{"formula": "Nb_3/β-Si3N4(10-10), NH2 density 4.5 nm⁻², NH density 4.5 nm⁻²", "case": "lowest form found, unreacted with the surface", "xc": "DFT (PBEsol)", "remark": "the same calculation in r2SCAN+rVV10 missed its lab check; may include a change of the surface itself; rests on an intact structure that is metastable against reacting with the surface; the flat form isn't level", "energy to detach one atom as an isolated adatom [eV]": 4.10}